Task: estimate the PBE0-D3(BJ) on r2SCAN+rVV10 geometries result for the reaction Se-Se + HF → Se-F + H-Se of one molecule with one Se-Se bond in amorphous As2Se3 (at one 2.35 Å bond picked for a low transition state, with the attacked Se bonded to 1 Se and 1 As, and the leaving Se to 1 Se and 1 As at an angle of 92° to the bond) (remark: not checked against measurements; a learned potential made the glass).
Answer: energy of the molecule beside the bond before it reacts (relative to the free gas and the empty glass) -0.36 eV

Task: estimate the PBE0-D3(BJ) on r2SCAN+rVV10 geometries result for the reaction Al-O + H2 → Al-H + H-O of one molecule with one Al-O bond in non-crystalline Zr2Al2O7 (for cleavage of one typical Al–O bond of length 1.83 Å, Al center bound to 5 O, departing O bound to 2 Al and 1 Zr, angles at O of 105° and 152° to the bond) (remark: not checked against measurements; a learned potential made the glass; the search is unsure in glasses with a metal).
Answer: energy of the molecule beside the bond before it reacts (relative to the free gas and the empty glass) 0.52 eV

Task: estimate the PBE0-D3(BJ) on r2SCAN+rVV10 geometries result for the reaction S-S + CH3OH → S-OCH3 + H-S of one molecule with one S-S bond in non-crystalline GeS2 (d(S–S) = 2.05 Å for a single typical bond, attacked S: 1 S, 1 Ge, leaving S: 1 S, 1 Ge, 93° to the bond) (remark: not checked against measurements; a learned potential made the glass).
Answer: energy of the molecule beside the bond before it reacts (relative to the free gas and the empty glass) -0.30 eV

Q: What does rev-vdW-DF2 on r2SCAN+rVV10 geometries give for the reaction Ga-O + NH3 → Ga-NH2 + H-O of one molecule with one Ga-O bond in non-crystalline InGaZnO4 (at one 1.91 Å bond between the attacked Ga (bonded to 5 O) and the leaving O (bonded to 2 Ga and 1 In, at 104° and 105° to the bond), selected for its low transition state) (remark: not checked against measurements; a learned potential made the glass; other bonds change too; the search is unsure in glasses with a metal)?
A: The energy of the molecule beside the bond before it reacts (relative to the free gas and the empty glass) is -0.61 eV.

Q: What does r2SCAN+rVV10 give for the reaction Ge-Se + HCl → Ge-Cl + H-Se of one molecule with one Ge-Se bond in non-crystalline GeSe2 (one bond chosen as representative, 2.36 Å long, coordination 4 Se at the attacked Ge and 2 Ge at the leaving Se, angle at that Se 102°) (remark: not checked against measurements; a learned potential made the glass)?
A: The energy of the molecule beside the bond before it reacts (relative to the free gas and the empty glass) is 0.44 eV.

Q: What does PBE0-D3(BJ) on r2SCAN+rVV10 geometries give for the reaction Si-H + NH3 → Si-NH2 + H2 of one molecule with one Si-H bond in Si52N56H16 supercell representing Si-rich amorphous SiN:H with 13 at% H (at one Si–H bond of length 1.48 Å chosen for a low saddle-point energy, with nearest neighbours 1 H and 3 N for the attacked atom and 1 Si for the leaving atom) (remark: not checked against measurements; the glass is a bond-switching model; other bonds change too)?
A: The energy of the molecule beside the bond before it reacts (relative to the free gas and the empty glass) is -0.66 eV.

Q: What does r2SCAN+rVV10 give for the reaction Si-O + H2 → Si-H + H-O of one molecule with one Si-O bond in ordinary-density a-SiO2 constructed with a bond-switching algorithm (single 1.64 Å bond picked for low TS energy, attacked Si 4-fold coordinated by O, leaving O 2-fold coordinated by Si, bond angle at that O 129°) (remark: not checked against measurements; the glass is a bond-switching model)?
A: The energy of the molecule beside the bond before it reacts (relative to the free gas and the empty glass) is -0.12 eV.

Task: estimate the r2SCAN+rVV10 result for the reaction Mg-O + NH3 → Mg-NH2 + H-O of one molecule with one Mg-O bond in non-crystalline CaMgSi2O6 (one 1.97 Å Mg–O bond selected for low product energy, attacked Mg with 4 O neighbours, leaving O with 1 Si and 2 Mg neighbours at 112° and 125° to the bond) (remark: not checked against measurements; a learned potential made the glass; other bonds change too; the search is unsure in glasses with a metal).
Answer: energy of the molecule beside the bond before it reacts (relative to the free gas and the empty glass) -0.49 eV

Q: What does PBE0-D3(BJ) on r2SCAN+rVV10 geometries give for the reaction Zn-O + H2O → Zn-OH + H-O of one molecule with one Zn-O bond in non-crystalline ZnSnO3 (one Zn–O bond (2.01 Å, chosen for a low saddle-point energy), Zn under attack 4-fold coordinated by O, leaving O shared by 2 Sn and 1 Zn at 98° and 132° to the bond) (remark: not checked against measurements; a learned potential made the glass; other bonds change too; the search is unsure in glasses with a metal; includes a lasting rearrangement of the glass)?
A: The energy of the molecule beside the bond before it reacts (relative to the free gas and the empty glass) is -0.44 eV.

Task: estimate the rev-vdW-DF2 on r2SCAN+rVV10 geometries result for the reaction Si-N + CH3OH → Si-OCH3 + H-N of one molecule with one Si-N bond in amorphous SiOCN with 11% H (modelled as Si40O40N18C10H14) (at one 1.75 Å bond picked for a low product, with the attacked Si bonded to 2 O and 2 N, and the leaving N to 3 Si at angles of 125° and 126° to the bond) (remark: not checked against measurements; the glass is a bond-switching model).
Answer: energy of the molecule beside the bond before it reacts (relative to the free gas and the empty glass) -0.77 eV

Task: estimate the rev-vdW-DF2 on r2SCAN+rVV10 geometries result for the reaction B-O + H2S → B-SH + H-O of one molecule with one B-O bond in borophosphosilicate glass with three B and two P to 14 Si (modelled as Si28B6P4O75) (at one 1.38 Å bond picked as typical, with the attacked B bonded to 3 O, and the leaving O to 1 B and 1 P at an angle of 142° to the bond) (remark: not checked against measurements; the glass is a bond-switching model).
Answer: energy of the molecule beside the bond before it reacts (relative to the free gas and the empty glass) -0.07 eV

Q: What does r2SCAN+rVV10 give for the reaction Si-Si + HCl → Si-Cl + H-Si of one molecule with one Si-Si bond in Si40O70 model of amorphous SiOₓ with x = 1.75 (one 2.3-Å bond chosen because its product lies low, the Si under attack bonded to 3 O and 1 Si, the departing Si to 3 O and 1 Si at 110°, 110° and 111° to that bond) (remark: not checked against measurements; the glass is a bond-switching model)?
A: The energy of the molecule beside the bond before it reacts (relative to the free gas and the empty glass) is -0.45 eV.

Q: What does PBE0-D3(BJ) on r2SCAN+rVV10 geometries give for the reaction Si-O + H2O → Si-OH + H-O of one molecule with one Si-O bond in non-crystalline TiSi2O6 (one bond chosen as representative, 1.61 Å long, coordination 4 O at the attacked Si and 2 Si at the leaving O, angle at that O 134°) (remark: not checked against measurements; a learned potential made the glass; other bonds change too; the search is unsure in glasses with a metal; counted from a lower form of the glass)?
A: The energy of the molecule beside the bond before it reacts (relative to the free gas and the empty glass) is -0.78 eV.

Task: estimate the PBE0-D3(BJ) on r2SCAN+rVV10 geometries result for the reaction Te-O + H2O → Te-OH + H-O of one molecule with one Te-O bond in non-crystalline TeO2 (single 2.13 Å bond picked for low TS energy, attacked Te 4-fold coordinated by O, leaving O 2-fold coordinated by Te, bond angle at that O 112°) (remark: not checked against measurements; a learned potential made the glass; other bonds change too).
Answer: energy of the molecule beside the bond before it reacts (relative to the free gas and the empty glass) -0.60 eV

Task: estimate the rev-vdW-DF2 on r2SCAN+rVV10 geometries result for the reaction Ge-Ge + NH3 → Ge-NH2 + H-Ge of one molecule with one Ge-Ge bond in amorphous GeSe (at one 2.5 Å bond picked for a low transition state, with the attacked Ge bonded to 4 Ge, and the leaving Ge to 3 Se and 1 Ge at angles of 92°, 93° and 148° to the bond) (remark: not checked against measurements; a learned potential made the glass).
Answer: energy of the molecule beside the bond before it reacts (relative to the free gas and the empty glass) 0.46 eV

Q: What does r2SCAN+rVV10 give for the reaction Si-O + HBr → Si-Br + H-O of one molecule with one Si-O bond in FSG dielectric (SiOF) with [F] = 7 at.% (Si36F8O68) (one bond chosen as representative, 1.62 Å long, coordination 4 O at the attacked Si and 2 Si at the leaving O, angle at that O 150°) (remark: not checked against measurements; the glass is a bond-switching model)?
A: The energy of the molecule beside the bond before it reacts (relative to the free gas and the empty glass) is -0.14 eV.

Q: What does rev-vdW-DF2 on r2SCAN+rVV10 geometries give for the reaction Si-CH3 + H2S → Si-SH + CH4 of one molecule with one Si-CH3 bond in amorphous carbon-doped silicon oxide (SiCOH) with a methyl/Si molar ratio of unity (represented by Si22C22O33H66) (at one 1.85 Å Si–C linkage selected for a low-energy final state, target Si bonded to 2 O and 2 C, leaving C to 3 H and 1 Si, with Si–C–X angles of 111°, 111° and 112°) (remark: not checked against measurements; the glass is a bond-switching model)?
A: The energy of the molecule beside the bond before it reacts (relative to the free gas and the empty glass) is -0.15 eV.